{"compound": "Ca2TaWN5", "space_group": "Cmc21", "method": "r2SCAN", "electrons per atom (filled shells, Ta 5d)": 2.8, "band centre from the valence band top (filled shells, Ta 5d) [eV]": -3.10, "electrons per atom (filled shells, W 5d)": 3.5, "band centre from the valence band top (filled shells, W 5d) [eV]": -4.36, "electrons per atom (filled shells, N 2p)": 4.3, "band centre from the valence band top (filled shells, N 2p) [eV]": -2.51}
{"compound": "orthorhombic RhTi2Zr", "space_group": "Immm", "method": "r2SCAN", "electrons per atom (filled shells, Zr 4d)": 3.1, "band centre from the Fermi level (filled shells, Zr 4d) [eV]": -2.23, "electrons per atom (filled shells, Ti 3d)": 2.9, "band centre from the Fermi level (filled shells, Ti 3d) [eV]": -1.33, "electrons per atom (filled shells, Rh 4d)": 8.3, "band centre from the Fermi level (filled shells, Rh 4d) [eV]": -3.31}
{"compound": "tetragonal Au4Ag3Pt", "space_group": "I4/mmm", "method": "r2SCAN", "electrons per atom (filled shells, Pt 5d)": 9.3, "band centre from the Fermi level (filled shells, Pt 5d) [eV]": -2.36, "electrons per atom (filled shells, Ag 4d)": 9.9, "band centre from the Fermi level (filled shells, Ag 4d) [eV]": -4.58, "electrons per atom (filled shells, Au 5d)": 9.8, "band centre from the Fermi level (filled shells, Au 5d) [eV]": -4.26}
{"compound": "monoclinic CoFeHf4P2", "space_group": "Pm", "method": "r2SCAN", "electrons per atom (filled shells, P 3p)": 3.8, "band centre from the Fermi level (filled shells, P 3p) [eV]": -4.57}
{"compound": "monoclinic SrAuSe2O6", "space_group": "C2/c", "method": "r2SCAN", "electrons per atom (filled shells, Au 5d)": 9.2, "band centre from the valence band top (filled shells, Au 5d) [eV]": -3.58, "electrons per atom (filled shells, Se 4p)": 2.1, "band centre from the valence band top (filled shells, Se 4p) [eV]": -5.98, "electrons per atom (filled shells, O 2p)": 4.9, "band centre from the valence band top (filled shells, O 2p) [eV]": -3.91}
{"compound": "V2Ni9Cu", "space_group": "P4/mmm", "method": "r2SCAN", "electrons per atom (filled shells, V 3d)": 3.9, "band centre from the Fermi level (filled shells, V 3d) [eV]": -2.89, "electrons per atom (filled shells, Ni 3d)": 8.8, "band centre from the Fermi level (filled shells, Ni 3d) [eV]": -2.20, "electrons per atom (filled shells, Cu 3d)": 9.7, "band centre from the Fermi level (filled shells, Cu 3d) [eV]": -2.77}
{"compound": "monoclinic Ga6Sc5Ca", "space_group": "C2/m", "method": "r2SCAN", "electrons per atom (filled shells, Sc 3d)": 1.9, "band centre from the Fermi level (filled shells, Sc 3d) [eV]": -1.88, "electrons per atom (filled shells, Ga 4s)": 1.3, "band centre from the Fermi level (filled shells, Ga 4s) [eV]": -6.59, "electrons per atom (filled shells, Ga 4p)": 2.5, "band centre from the Fermi level (filled shells, Ga 4p) [eV]": -2.54}
{"compound": "cubic ZnAuAgZr", "space_group": "F-43m", "method": "r2SCAN", "electrons per atom (filled shells, Zn 3d)": 9.9, "band centre from the Fermi level (filled shells, Zn 3d) [eV]": -7.49}
{"compound": "Sr19In8N7", "space_group": "Fm-3m", "method": "r²SCAN+rVV10", "electrons per atom (filled shells, In 5s)": 1.4, "band centre from the Fermi level (filled shells, In 5s) [eV]": -5.34, "electrons per atom (filled shells, In 5p)": 2.8, "band centre from the Fermi level (filled shells, In 5p) [eV]": -1.77, "electrons per atom (filled shells, N 2p)": 4.8, "band centre from the Fermi level (filled shells, N 2p) [eV]": -1.96}
{"compound": "Ir2ZnIn4", "space_group": "R-3m", "method": "r2SCAN", "electrons per atom (filled shells, Ir 5d)": 8.3, "band centre from the Fermi level (filled shells, Ir 5d) [eV]": -2.52, "electrons per atom (filled shells, Zn 3d)": 10, "band centre from the Fermi level (filled shells, Zn 3d) [eV]": -7.26, "electrons per atom (filled shells, In 5s)": 1.2, "band centre from the Fermi level (filled shells, In 5s) [eV]": -5.80}
{"compound": "orthorhombic VZrRbF7", "space_group": "Cmcm", "method": "r²SCAN+U", "electrons per atom (filled shells, Rb 4p)": 6.0, "band centre from the valence band top (filled shells, Rb 4p) [eV]": -11.20, "electrons per atom (filled shells, Zr 4d)": 1.5, "band centre from the valence band top (filled shells, Zr 4d) [eV]": -7.44, "electrons per atom (filled shells, V 3d)": 3.3, "band centre from the valence band top (filled shells, V 3d) [eV]": -0.85}
{"compound": "cubic GaCuBa", "space_group": "P213", "method": "r2SCAN", "electrons per atom (filled shells, Ba 5p)": 6.0, "band centre from the Fermi level (filled shells, Ba 5p) [eV]": -13.87, "electrons per atom (filled shells, Cu 3d)": 9.7, "band centre from the Fermi level (filled shells, Cu 3d) [eV]": -3.11, "electrons per atom (filled shells, Ga 4s)": 1.6, "band centre from the Fermi level (filled shells, Ga 4s) [eV]": -6.00}
{"compound": "monoclinic IrTe2", "space_group": "C2/m", "method": "r2SCAN", "electrons per atom (filled shells, Ir 5d)": 8.0, "band centre from the Fermi level (filled shells, Ir 5d) [eV]": -3.36, "electrons per atom (filled shells, Te 5s)": 1.8, "band centre from the Fermi level (filled shells, Te 5s) [eV]": -12.27, "electrons per atom (filled shells, Te 5p)": 4.0, "band centre from the Fermi level (filled shells, Te 5p) [eV]": -4.18}
{"compound": "monoclinic C14H12Br2CoO6", "space_group": "C2/c", "method": "r²SCAN+rVV10", "electrons per atom (filled shells, Co 3d)": 7.2, "band centre from the valence band top (filled shells, Co 3d) [eV]": -1.89, "electrons per atom (filled shells, H 1s)": 0.6, "band centre from the valence band top (filled shells, H 1s) [eV]": -7.24, "electrons per atom (filled shells, C 2p)": 2.5, "band centre from the valence band top (filled shells, C 2p) [eV]": -5.96}
{"compound": "Sr2LuRuO6", "space_group": "P21/c", "method": "r2SCAN", "electrons per atom (filled shells, Lu 5d)": 1.3, "band centre from the valence band top (filled shells, Lu 5d) [eV]": -3.15, "electrons per atom (filled shells, Lu 4f)": 14, "band centre from the valence band top (filled shells, Lu 4f) [eV]": -2.12, "electrons per atom (filled shells, Ru 4d)": 5.5, "band centre from the valence band top (filled shells, Ru 4d) [eV]": -4.20}
{"compound": "LiPbBrCl2", "space_group": "Cmcm", "method": "r²SCAN+rVV10", "electrons per atom (filled shells, Pb 6s)": 2.0, "band centre from the valence band top (filled shells, Pb 6s) [eV]": -5.86, "electrons per atom (filled shells, Pb 6p)": 1.3, "electrons per atom (filled shells, Br 4p)": 5.6, "band centre from the valence band top (filled shells, Br 4p) [eV]": -1.13, "electrons per atom (filled shells, Cl 3p)": 5.5}
{"compound": "orthorhombic Pb4GaRb3", "space_group": "Pmmn", "method": "r2SCAN", "electrons per atom (filled shells, Pb 6s)": 1.7, "band centre from the Fermi level (filled shells, Pb 6s) [eV]": -8.60, "electrons per atom (filled shells, Pb 6p)": 2.7, "band centre from the Fermi level (filled shells, Pb 6p) [eV]": -2.19}
{"compound": "orthorhombic C15H16N4O4", "space_group": "C2221", "method": "r²SCAN+rVV10", "electrons per atom (filled shells, C 2p)": 2.7, "band centre from the valence band top (filled shells, C 2p) [eV]": -5.32, "electrons per atom (filled shells, H 1s)": 0.6, "band centre from the valence band top (filled shells, H 1s) [eV]": -6.87, "electrons per atom (filled shells, O 2p)": 4.8, "band centre from the valence band top (filled shells, O 2p) [eV]": -4.82}
{"compound": "orthorhombic Ni5Sc2As3", "space_group": "Cmc21", "method": "r2SCAN", "electrons per atom (filled shells, Sc 3d)": 2.0, "band centre from the Fermi level (filled shells, Sc 3d) [eV]": -2.66, "electrons per atom (filled shells, Ni 3d)": 8.9, "band centre from the Fermi level (filled shells, Ni 3d) [eV]": -2.00, "electrons per atom (filled shells, As 4s)": 1.6, "band centre from the Fermi level (filled shells, As 4s) [eV]": -12.48}
{"compound": "monoclinic GaYBaS4", "space_group": "P21/m", "method": "r²SCAN+rVV10", "electrons per atom (filled shells, Ba 5p)": 6.0, "band centre from the valence band top (filled shells, Ba 5p) [eV]": -12.49, "electrons per atom (filled shells, Y 4d)": 1.7, "electrons per atom (filled shells, Ga 4s)": 0.9, "band centre from the valence band top (filled shells, Ga 4s) [eV]": -8.18, "electrons per atom (filled shells, Ga 4p)": 1.8}
{"compound": "triclinic C22H32N2O5", "space_group": "P1", "method": "r²SCAN+rVV10", "electrons per atom (filled shells, N 2p)": 3.8, "band centre from the valence band top (filled shells, N 2p) [eV]": -4.71}
{"compound": "hexagonal CdBaOTe", "space_group": "P63mc", "method": "r²SCAN+rVV10", "electrons per atom (filled shells, Ba 5p)": 5.9, "band centre from the valence band top (filled shells, Ba 5p) [eV]": -11.73, "electrons per atom (filled shells, Cd 4d)": 9.9, "band centre from the valence band top (filled shells, Cd 4d) [eV]": -7.95, "electrons per atom (filled shells, O 2p)": 5.4, "band centre from the valence band top (filled shells, O 2p) [eV]": -1.61}
{"compound": "V2Ru5As", "space_group": "Pbam", "method": "r2SCAN", "electrons per atom (filled shells, As 4p)": 3.4, "band centre from the Fermi level (filled shells, As 4p) [eV]": -5.60}
{"compound": "triclinic C14H14Mn2NO8P", "space_group": "P-1", "method": "r²SCAN+rVV10", "electrons per atom (filled shells, N 2p)": 3.7, "band centre from the valence band top (filled shells, N 2p) [eV]": -5.48, "electrons per atom (filled shells, H 1s)": 0.7, "band centre from the valence band top (filled shells, H 1s) [eV]": -4.71, "electrons per atom (filled shells, Mn 3d)": 6.1, "band centre from the valence band top (filled shells, Mn 3d) [eV]": -1.76}